Computed values

Compound & Space group & Functional & Result \\
\hline
ReRu$_{3}$ & P6$_{3}$/mmc, hexagonal & DFT (r2SCAN) & volume per atom 13.8 A^3/atom \\
ordered Sr$_{0.25}$Ca$_{0.75}$O & Cmmm, orthorhombic & DFT (r2SCAN) & volume per atom 14.6 A^3/atom \\
AgCdAlTe$_{3}$ & Cm, monoclinic & r2SCAN+rVV10 & BTE-calculated LTC along the a axis at room temperature using r2SCAN 1.63 W/mK; κ$_{lat}$,b (300 K, BTE, r2SCAN) 2.04 W/mK; lattice thermal conductivity along the c axis at room temperature (BTE, r2SCAN) 1.60 W/mK; r2SCAN BTE mean free path Λ$_{50}$ at 50% thermal conductivity accumulation at room temperature 52.6 nm; directionally averaged lattice thermal conductivity κ$_{l}$ at room temperature for a monoisotopic composition (Peierls–Boltzmann equation, r2SCAN) 1.75 W/mK; Γ$_{4ph}$/Γ$_{total}$ of heat-carrying phonons at room temperature (r2SCAN, BTE) 29.4 % \\
PaTaO5 & C2/c & DD-r2SCANH with spin-orbit coupling & smallest vertical gap relative to the band gap E$_{g}$, both from DD-r2SCANH 0.00 eV \\
Sc$_{3}$Ti$_{5}$N$_{8}$ & R$\bar{3}$m, rhombohedral & r2SCAN, with independent particles & film k at 193 nm 1.88; n$_{film}$(193 nm) 2.37; thickness needed to block 193 nm light to OD 3 55 nm \\
CuZn$_{2}$AlTe$_{4}$ & I$\bar{4}$2m, tetragonal & r2SCAN's bands fitted to HSE06's (with spin-orbit coupling) & bandgap of the input band structure (HSE06 with SOC) 1.97 eV \\
KIn$_{5}$S$_{8}$ & Cm, monoclinic & r2SCAN+rVV10, without spin-orbit coupling, over all directions & electron band mass 0.21 m_e \\
Ba$_{2}$YF$_{7}$ (2 0 $\bar{1}$) surface & C2/c, monoclinic & DFT (r2SCAN) & surface energy γ 0.60 J/m² \\
MgZr$_{3}$N & Pm$\bar{3}$m, cubic & DFT (r2SCAN) & clean-limit λ$_{L}$ (r2SCAN, SOC-corrected where applicable) 62 nm; clean-limit coherence length (r2SCAN, with any SOC correction) 2092 nm; λ × mean-squared phonon energy from r2SCAN (SOC correction included, if any) 250 meV²; Allen-Dynes logarithmic average frequency ω$_{ln}$ (r2SCAN, any SOC correction included) 18.0 meV; depairing current density J$_{d}$ of the defect-free crystal 1.24 MA/cm² \\
Ba$_{5}$SbI$_{4}$ & I4/m, tetragonal & r2SCAN+rVV10 & net magnetic moment μ 0.00 μB per atom \\
tetragonal BiAl₂Se₄ & P4/nnc & PBEsol, harmonic & lowest zone-centre optic phonon wavenumber calculated with PBEsol (negative when imaginary) 30 cm⁻¹; highest Γ-point phonon frequency without LO-TO splitting (PBEsol) 437 cm⁻¹; PBEsol frequency of the softest cell-doubling mode (negative values denote imaginary modes) 21 cm⁻¹; largest imaginary phonon frequency from PBEsol (shown as negative, 0 if none) 0 cm⁻¹; maximum phonon frequency (PBEsol) 437 cm⁻¹; mean vibrational frequency calculated with the PBEsol functional 175 cm⁻¹ \\
A15 Nb$_{3}$Ga (2 2 1) surface & - & DFT (r2SCAN) & surface energy γ 2.12 J/m² \\